Computed values

formula  system  method  remark  E_VBM − E_VBM(wurtzite), aligned at the anions [eV]  conduction band minimum relative to that of the wurtzite phase, anion-aligned [eV]
magnesium and tantalum co-doped zinc blende AlN, 25 at.% Mg and 12.5 at.% Ta on the cation sublattice  stress-free, Al30Mg12Ta6N48 SQS supercell, one configuration  HSE06 on r2SCAN+rVV10 geometries  not checked against measurements  0.10  -0.42
B/Y co-substituted AlN in the layered hexagonal phase, kept flat, with cation-site fractions of 16.7% and 16.7%, respectively  stress-free, Al32B8Y8N48 SQS supercell, one configuration  HSE06 on r2SCAN+rVV10 geometries  not checked against measurements  0.24  -0.14
GaN:Y (33.3 cat%), layered hexagonal structure with the layers fixed flat  stress-free, Ga32Y16N48 SQS supercell, one configuration  HSE06 on r2SCAN+rVV10 geometries  not checked against measurements  0.71  -0.10
rock salt GaN with Mg on 8.33% of the cation sites and Zr on 8.33% of the cation sites  stress-free, one quasi-random Ga40Mg4Zr4N48 cell  HSE06 on r2SCAN+rVV10 geometries  not checked against measurements  0.14  -0.55
cubic rocksalt (B1) AlN with 29.2% scandium substitution on the cation sublattice  stress-free, Al34Sc14N48 SQS supercell, one configuration  HSE06 on r2SCAN+rVV10 geometries  not checked against measurements  1.14  -0.82
sphalerite-structure ZnO:Sr (8.33 at.% of cations)  stress-free, Zn44Sr4O48 SQS supercell, one configuration  HSE06 on r2SCAN+rVV10 geometries  not checked against measurements  0.02  -0.07
zinc blende Ga0.75Sc0.25N with La on 8.33% of the cation sites  stress-free, one quasi-random Ga32Sc12La4N48 cell  HSE06 on r2SCAN+rVV10 geometries  not checked against measurements  -0.11  -0.20
GaN:In (25 cat%), layered hexagonal structure with the layers fixed flat  stress-free, Ga36In12N48 SQS supercell, one configuration  HSE06 on r2SCAN+rVV10 geometries  not checked against measurements  0.27  -0.01